Computed values

| Crystal | Case | Method | Remark | Intrinsic Ec from the steepest slope of the path (forward) [MV/cm] | Intrinsic coercive field from the maximum slope of the switching path, backward [MV/cm] |
|---|---|---|---|---|---|
| ferroelectric orthorhombic (Pca2_1) Hf₀.₅Zr₀.₅O₂ with 3.12% uncompensated oxygen vacancies (per O site) | film orientation (111), biaxial strain +2%, one Hf₁₆Zr₁₆O₆₂ SQS, switching path: uniform, polar ↔ spacer layer swap | r2SCAN meta-GGA | the same calculation in r2SCAN+rVV10 missed its lab check; another path to the same state is lower; real films switch at far lower fields | 12.8 | 11.1 |
| polar orthorhombic (Pca21) HfO2 with Ba on 6.25% of the cation sites and Ta on 12.5% of the cation sites | stress-free, one quasi-random Hf26Ta4Ba2O64 cell, uniform polarization reversal with the polar and spacer layers swapping roles | r2SCAN+rVV10 | this method missed its lab check; real films switch at far lower fields | 10.7 | 8.4 |
| polar orthorhombic (Pca21) ZrO2 with Al on 6.25% of the cation sites and Cl on 3.12% of the anion sites | stress-free, one quasi-random Zr30Al2O62Cl2 cell, uniform polarization reversal with oxygen crossing the cation planes, through Pbcm | r2SCAN+rVV10 | this method missed its lab check; real films switch at far lower fields | 16.4 | 16.4 |
| wurtzite AlN with Be on 25% of the cation sites and Ti on 25% of the cation sites | stress-free, one quasi-random Al24Be12Ti12N48 cell, uniform polarization reversal through the layered hexagonal structure | r2SCAN meta-GGA | the same calculation in r2SCAN+rVV10 missed its lab check; real films switch at far lower fields | 13.2 | 11.1 |
| wurtzite-structure ZnO with 12.5% cation-site occupancy by indium and 6.25% charge-compensating metal-site vacancies | fully relaxed, one Zn₃₉In₆O₄₈ SQS, uniform switching through the layered hexagonal (P6_3/mmc) structure | r2SCAN meta-GGA | the same calculation in r2SCAN+rVV10 missed its lab check; real films switch at far lower fields | 11.6 | 7.7 |
| Ga-doped polar orthorhombic Hf₀.₇₅Zr₀.₂₅O₂ (Pca2₁) with Ga on 6.25% of cation sites and charge-compensating vacancies on 1.56% of O sites | σ = 0, one Hf₂₃Zr₇Ga₂O₆₃ SQS supercell, coherent polarization reversal with polar/spacer layer exchange | r2SCAN+rVV10 | this method missed its lab check; another path to the same state is lower; real films switch at far lower fields | 15.1 | 11.1 |
| Sc-doped polar orthorhombic Hf₀.₂₅Zr₀.₇₅O₂ (Pca2₁) with Sc on 12.5% of cation sites and charge-compensating vacancies on 3.12% of O sites | stress-free, one Zr₂₁Hf₇Sc₄O₆₂ SQS, homogeneous ferroelectric reversal along the tetragonal-mediated path | GGA-PBEsol | the same calculation in r2SCAN+rVV10 missed its lab check; probably an upper bound; real films switch at far lower fields | 5.6 | 4.7 |
| Be-doped polar orthorhombic ZrO₂ (Pca2₁) with Be on 3.12% of cation sites and charge-compensating vacancies on 1.56% of O sites | ε = -2% (biaxial), (111) film, Zr₃₁BeO₆₃ SQS supercell, uniform P reversal, oxygen moving across the cation planes via a Pbcm structure | GGA-PBEsol | the same calculation in r2SCAN+rVV10 missed its lab check; real films switch at far lower fields | 18.9 | 11.8 |